IrNb$_{6}$Si in P$\bar{4}$m2
functional: r2SCAN
shear modulus: 100 GPa
Young's modulus: 260 GPa

NbTi$_{7}$N$_{8}$ in Fm$\bar{3}$m, (100) surface
functional: r2SCAN
surface energy: 1.49 J/m²

TiMg$_{2}$O$_{3}$ in P6$_{3}$/mmc
functional: r2SCAN
energy above competing phases: 39 meV/atom

Rh$_{3}$CoO$_{6}$ in R3, temperature: 300
functional: Boltzmann equation in r2SCAN
mean lattice thermal conductivity in r2SCAN at 300 K: 52.8 W/(m K)
lattice thermal conductivity in its worst direction at 300 K by the Boltzmann equation in r2SCAN: 52.30 W/(m K)
ratio of the best direction's lattice thermal conductivity to the worst's at 300 K by the Boltzmann equation in r2SCAN: 1.03
mean width of the phonons, as a share of their frequency, at 300 K by the Boltzmann equation in r2SCAN: 0.40 %
share of the lattice thermal conductivity that is tunnelling between modes at 300 K by the Boltzmann equation in r2SCAN: 0.00 %

LiB$_{12}$ in I$\bar{4}$2m
functional: r2SCAN
energy of formation: 0.01 eV per atom

In$_{7}$Tl$_{6}$NaS$_{14}$ in R$\bar{3}$
functional: HSE06
computed band gap: 1.41 eV

In$_{2}$MgSiP$_{4}$ in I$\bar{4}$2m, bands: hse06, direction: fastest, kelvin: 300, field: 100, length: 50
functional: ensemble Monte Carlo (on r2SCAN's valleys corrected by HSE06)
electron mobility along the field by Monte Carlo: 530 cm²/(V s)

CaO2 in Immm, (110) surface
functional: r2SCAN
surface energy: 0.58 J/m²